Q: What does DFT (r2SCAN) give for CaAs2O6 (space group No. 162)?
A: The formation energy is -1.94 eV per atom.